Calculations on Mg2Sc2Cu4B (space group I4/mmm) with DFT (r2SCAN) yield a heat of formation of 0.0 eV per atom.
Calculations on CdHgZn$_2$Te$_4$ (space group Cm, no. 8) with SevenNet-0 (machine-learned potential) yield a heat of formation of -0.4 eV per atom.
With N12, we obtain for Sr2Zn2In2Cd3Ga (space group C2) a heat of formation of -0.2 eV per atom.
With DFT (r2SCAN), we obtain for LaBi2O4I (space group P4/mmm) a heat of formation of -2.1 eV per atom.
Calculations on MnOsSi4 (space group P4/mmm) with DFT (PBEsol) yield a heat of formation of -0.3 eV per atom.
With BEEF-vdW, we obtain for RhCoAl$_2$ (space group Fm$\bar{3}$m, no. 225) a heat of formation of -0.8 eV per atom.
With DFT (LDA), we obtain for Hg2Cd3S2Te3 (space group Imm2) a heat of formation of -0.3 eV per atom.
With SCAN+rVV10, we obtain for GaAl$_6$P$_3$As$_4$ (space group C2/m, no. 12) a heat of formation of -0.3 eV per atom.
Calculations on Ge$_3$C (space group R$\bar{3}$m, no. 166) with PET-OMat-S (machine-learned potential) yield a heat of formation of 0.5 eV per atom.
With r2SCAN+D3(BJ), we obtain for Ag$_2$Pd$_3$Sn$_2$ (space group R3m, no. 160) a heat of formation of -0.3 eV per atom.
Calculations on Y$_3$ScO (space group Pm$\bar{3}$m, no. 221) with DFT (LDA) yield a heat of formation of -1.3 eV per atom.
With hybrid DFT (HSE06), we obtain for CuSnAsSb (space group R3m, no. 160) (remark: doubtful: it includes the strain energy of another functional's geometry) a heat of formation of 0.1 eV per atom.
Calculations on GaAlN2 (space group I-42d) with PET-OMat-S (machine-learned potential) yield a heat of formation of -1.0 eV per atom.
Calculations on CsNaHgS$_2$ (space group I$\bar{4}$m2, no. 119) with mBEEF yield a heat of formation of -0.9 eV per atom.
Calculations on NbSi (space group Cmcm) with PET-MAD-S 1.6 (machine-learned potential) yield a heat of formation of -0.7 eV per atom.
Calculations on ordered Hf$_{0.5}$Ti$_{0.5}$Al$_2$ (space group F$\bar{4}$3m, no. 216) with DFT (LDA) yield a heat of formation of -0.4 eV per atom.
With DFT (PBEsol), we obtain for Ag$_3$Al$_5$ (space group Amm2, no. 38) a heat of formation of 0.0 eV per atom.
Calculations on In$_2$Al$_5$As$_7$ (space group R3m, no. 160) with DFT (LDA) (remark: doubtful: it includes the strain energy of another functional's geometry) yield a heat of formation of -0.4 eV per atom.
With DFT (r2SCAN), we obtain for Ge3SeTe2 (space group P3m1) a heat of formation of -0.1 eV per atom.
Calculations on PbHg$_4$Se$_5$ (space group I$\bar{4}$m2, no. 119) with PET-OMAD-S+D3(BJ) (machine-learned potential) yield a heat of formation of -0.1 eV per atom.
With rMS-RPBEl, we obtain for Fe$_2$Bi$_2$O$_7$ (space group C2/m, no. 12) (remark: doubtful: it includes the strain energy of another functional's geometry) a heat of formation of -0.8 eV per atom.
With MACE-MPA-0 (machine-learned potential), we obtain for Ta2W2Ru (space group I4/mmm) a heat of formation of -0.2 eV per atom.
With MS2, we obtain for Hf$_3$Rh (space group Fm$\bar{3}$m, no. 225) a heat of formation of -0.2 eV per atom.
With hybrid DFT (HSE06), we obtain for K$_3$Ag$_2$AuF$_6$ (space group C2/m, no. 12) a heat of formation of -1.9 eV per atom.
With PET-OMat-S (machine-learned potential), we obtain for Cu$_2$HgTiSe$_4$ (space group I$\bar{4}$2m, no. 121) a heat of formation of -0.5 eV per atom.
Calculations on InAsO$_3$ (space group R3m, no. 160) with DFT (r2SCAN) yield a heat of formation of -1.6 eV per atom.
With RPA@r2SCAN, we obtain for RbNaZn$_2$P$_2$ (space group P$\bar{3}$m1, no. 164) a heat of formation of -0.5 eV per atom.
Calculations on TiNbAl (space group P6$_3$/mmc, no. 194) with WC yield a heat of formation of -0.3 eV per atom.
With DFT (PBEsol), we obtain for In5Ga3P8 (space group R3m) a heat of formation of -0.3 eV per atom.
Calculations on Ta$_3$MoSi$_2$C$_2$ (space group P3m1, no. 156) with r2SCAN+SOC yield a heat of formation of -0.5 eV per atom.
With TM, we obtain for MnFePdGa (space group F-43m) a heat of formation of -0.2 eV per atom.
With SOGGA, we obtain for Zr$_3$CN (space group R$\bar{3}$, no. 148) a heat of formation of -1.1 eV per atom.